Compound  Space group  Theory  Result
TaWRh6  P4/mmm, no. 123  PET-OMat-S (machine-learned potential)  elastic constant C44 186.1 GPa
CuPt-ordered InP0.5As0.5  -  PET-OMat-S+D3(BJ) (machine-learned potential)  elastic constant C44 24.53 GPa; Poisson's ratio (Hill average) 0.293; Vickers hardness (empirical estimate) 4.234 GPa; longitudinal speed of sound in a polycrystal 4.315 km/s; transverse speed of sound in a polycrystal 2.333 km/s; elastic Debye temperature 258.3 K
ordered In0.5Ga0.5Te  P63mc, no. 186  PBE+D3(BJ)  elastic constant C44 9.75 GPa
ordered Sn0.5Ge0.5S0.5Se0.5  R3m, no. 160  PET-OMAD-S (machine-learned potential)  elastic constant C44 37.33 GPa; Poisson's ratio (Hill average) 0.266; longitudinal speed of sound in a polycrystal 3.802 km/s; transverse speed of sound in a polycrystal 2.148 km/s; elastic Debye temperature 250.8 K